DFT results

We ran r2SCAN+rVV10 on the reaction C3H4F3S* → C3H3F3 + SH* at a full inhibitor layer of CF3C2H4SH (bound by CF3C2H4SH → C3H4SF3* + ½ H2; 5.7 per nm²) on Ru(0001) (clean surface) (in-plane cell area 1.57 nm²) and found that its final-state (FS) bond length of the new H–S bond is 1.37 Å.

We ran transition-state theory on ωB97M-V//r2SCAN+rVV10 on the reaction C6H9* + H2O → BuCCH + OH* at a full inhibitor layer of 1-hexyne (bound by BuCCH + OH* → C6H9* + H2O; 5.0 per nm²) on amorphous HfO2 with 6.7 OH/nm² (lateral cell area 1.19 nm², under 10 Pa of gas) (remark: r2SCAN+rVV10 missed its lab check on layers' densities and losses; one patch of a glass that a learned potential made; other bonds change too; the reference surface relaxed to a lower form) and found that its kB T² d ln k/dT for the reaction from the adsorbed state at 250 °C is 0.88 eV, its base-10 logarithm of the unimolecular rate constant from the adsorbed state in s⁻¹ at 250 °C is 4.7, its log10 of the reverse rate constant in s⁻¹ at 250 °C is 3.2 and its log10 of the reactive sticking probability at 250 °C is -4.1.

When MoCl5 adsorbed on a full inhibitor layer of phenylphosphonic acid (bound by PhPO3H2 → PC6H6O3* + ½ H2; 4.5 per nm²) on bare TiN(100) (1.78 nm² cell) is calculated with transition-state theory on r2SCAN+rVV10 (remark: not checked against measurements; each molecule is taken to wait as the bound ion; the adsorbed precursor is ionized, so this holds only at about one per cell; with estimated vibrations), the Arrhenius activation energy Ea,des for desorption of the intact molecule, T = 400 °C is 1.80 eV, the log₁₀ of the Arrhenius prefactor for desorption of the intact molecule, in s⁻¹, at 400 °C is 16.8, the lg(k_des/s⁻¹), molecular desorption, T = 250 °C is -0.5, the lg(k_des/s⁻¹), molecular desorption, T = 400 °C is 3.4 and the lg(k_des/s⁻¹), molecular desorption, T = 550 °C is 5.8.

We ran transition-state theory on r2SCAN+rVV10 on the reaction O-[C3H9Si]* + MoCl5 → O-MoCl4* + [C3H9Si]Cl at a full inhibitor layer of (dimethylamino)trimethylsilane (bound by SiMe3(NMe2) + H* → SiC3H9* + C2H7N; 2.5 per nm²) on hydroxylated α-cristobalite SiO2(101) (4.9 single silanols/nm²) (lateral cell area 1.63 nm², under 10 Pa of gas) (remark: not checked against measurements; a higher saddle may lie on the way; with estimated vibrations) and found that its log₁₀ of the net reaction rate per surface site (s⁻¹) at 250 °C, side reactions ignored is -27.2, its log₁₀ of the net reaction rate per surface site (s⁻¹) at 400 °C, side reactions ignored is -21.6 and its log₁₀ of the net reaction rate per surface site (s⁻¹) at 550 °C, side reactions ignored is -18.0.

We ran transition-state theory on r2SCAN+rVV10 on the reaction [C4H9S]* + AlEt3 → Et* + [C4H9S]AlEt2 (AlEt3 = triethylaluminium) at a full inhibitor layer of butanethiol (bound by BuSH → C4H9S* + ½ H2; 6.1 per nm²) on bare Cu(111) (1.48 nm² cell, gas at 10 Pa) (remark: not checked against measurements; a surface atom is drawn up, over an unknown barrier; with estimated vibrations) and found that its Arrhenius-form activation energy for release of the gaseous product from the surface at 250 °C is 0.69 eV, its log10 of the prefactor of desorption of the gaseous product in s⁻¹ at 250 °C is 18.5 and its log10 of the first-order rate constant for desorption of the gaseous product in s⁻¹ at 250 °C is 11.8.

When MoOF4 adsorbed on a full inhibitor layer of aniline (bound by aniline → C6H6N* + ½ H2; 2.7 per nm²), less one molecule per cell, on W(110) (clean surface) (lateral cell area 1.48 nm², under 10 Pa of gas) is calculated with transition-state theory on r2SCAN+rVV10 (remark: not checked against measurements; with estimated vibrations), the log10(equilibrium coverage) of the molecularly adsorbed species at 400 °C, as a fraction of sites and with reactions neglected is 0.0.